| Crystal | Symmetry | Functional | Result |
|---|---|---|---|
| PdHf2O6 | Pca21 | r2SCAN | volume 11.2 Å³/atom |
| TiMoN2 | P63/mmc | r2SCAN | formation energy -1.12 eV/atom |
| Y5Co22Al3 | Cmmm | r2SCAN | calculated band gap 0.00 eV |
| Sr2AuCdSnBi(10-12) surface | P3m1, #156 | r2SCAN+rVV10 | surface energy 0.76 J/m2 |
| Zr11P4S24 | C2/m, #12 | r2SCAN+rVV10 | bulk modulus 34 GPa |
| Ta3Si | Cmcm, #63 | r2SCAN | volume 17.0 Å³/atom |
| ZnCo3S4 | Pmn21, #31 | r2SCAN | density 4.16 g/cm³; energy above competing phases 30 meV/atom; cohesive energy 4.03 eV/atom |
| BaSbTe3 | P21/c, #14 | r2SCAN | formation energy -0.91 eV/atom |